- clean α-Al$_2$O$_3$(0001), surface Al atom (bonded to 3 O, and to Cl of the adsorbate; 0.3 Å above the adsorbate-free surface's top heavy atom; one of 3 alike) beside intact adsorbed InCl3, surface coverage 0.73 nm⁻²: r2SCAN ΔSCF on r2SCAN+rVV10 geometries (remark: its lab check passed, but had no case like this) Al 2p3/2 core-level shift with respect to the substrate line 0.39 eV, Al 2p3/2 core-level shift excluding final-state screening, relative to the same line of the substrate 0.12 eV, ΔBE_final(Al 2p3/2) vs. substrate peak 0.27 eV